DFT results

tetragonal TcRb2Br5Cl in I4mm | r²SCAN+rVV10 | distance to the next valence band of its spin 0.00 eV
monoclinic CdKPS4 in P21/m | r²SCAN+rVV10 | volume 24 Å³/atom
tetragonal Zn5IrRh2Mg2 in P4/mbm | DFT-r2SCAN | plasma frequency 4.08 eV | rms Fermi velocity 4.49 ×10⁵ m/s | resistivity times mean free path 15.7 ×10⁻¹⁶ Ω m² | lowest plasma frequency 2.87 eV | highest plasma frequency 5.79 eV | resistivity times mean free path along best axis 9.37 ×10⁻¹⁶ Ω m²
rhombohedral BaEu2P2O8 in R-3m | DFT-r2SCAN | nearest neighbours (P–O) 1.54 Å | nearest neighbours (Eu–O) 2.57 Å | nearest neighbours (Ba–O) 2.68 Å
tetragonal ZnTiSc2 in P4/mmm | DFT-r2SCAN | states at the Fermi level per eV per atom of its element (Sc 3d) 0.61 | states at the Fermi level per eV per atom of its element (Ti 3d) 0.53 | states at the Fermi level per eV per atom of its element (Zn 3d) 0.010
monoclinic Sr2Cl2Se2O8 in C2/m | DFT-r2SCAN | electrons per atom (filled shells, Se 4p) 1.4 | band centre from the valence band top (filled shells, Se 4p) -5.02 eV | electrons per atom (filled shells, Cl 3p) 4.8 | band centre from the valence band top (filled shells, Cl 3p) -2.53 eV | electrons per atom (filled shells, O 2p) 5.0 | band centre from the valence band top (filled shells, O 2p) -1.86 eV
orthorhombic NiGdGe3 in Cmmm | DFT-r2SCAN (remark: metallic, and in good metals electrons carry most of the heat) | bulk over shear modulus 1.49 | longitudinal sound speed 5.00 km/s | transverse sound speed 2.97 km/s | mean sound speed 3.29 km/s | Debye temperature 373 K | minimum lattice thermal conductivity 0.88 W/(m K)
CsCeCoS3 in Cmcm | r²SCAN+rVV10 | site moments (Ce) -0.61 μB | site moments (Co) 2.19 μB
Na3Ce2InS6 in C2/m | DFT-r2SCAN | volume 24 Å³/atom
Ba4Ge2Te5Se3 in P1 | r²SCAN+rVV10 | elastic constant (C11) 53.1 GPa | elastic constant (C12) 17.7 GPa | elastic constant (C13) 16.3 GPa | elastic constant (C22) 45.8 GPa | elastic constant (C23) 21.0 GPa | elastic constant (C33) 50.8 GPa
Y4Co3Al16 in P4/mmm | DFT-r2SCAN | permittivity at 633 nm (ε1) 7.1 | permittivity at 633 nm (ε2) 24
monoclinic TlOsS2O8 in C2/m | DFT-r2SCAN | hole mass (along a) 6.1 m_e | hole mass (along b) 8.7 m_e
BaCdP in C2/m | r²SCAN+rVV10 | field gradient Vzz (Ba) -6.44 ×10²¹ V/m² | field gradient's asymmetry (Ba) 0.52 | quadrupole coupling size (Ba) 36.7 MHz | highest NQR line (Ba) 19.2 MHz | field gradient Vzz (Cd) 7.00 ×10²¹ V/m² | field gradient's asymmetry (Cd) 0.80
trigonal FeMnCsCl6 in P312 | DFT-HSE06 | calculated least direct gap 2.34 eV
cubic HgMgSc2 in Fm-3m | DFT-r2SCAN | volume 22 Å³/atom
monoclinic BiSmNa2Se4 in P2/m | r²SCAN+rVV10 | electron mass (along b) 0.17 m_e | electron mass (at 14° from a) 0.46 m_e | electron mass (at 14° from the normal to the ab plane) 0.61 m_e